compound & symmetry & functional & average nearest-neighbor distance around As (CN = 2) [Å] & average nearest-neighbor distance around P (CN = 2) [Å] \\
\hline
Sr$_{4}$Zn$_{2}$N$_{2}$AsP & No. 6 & DFT (PBEsol) & 2.429 & 2.376 \\
Ba$_{4}$Hg$_{2}$As$_{3}$P & No. 8 & HSE06 hybrid DFT & 2.887 & 2.674 \\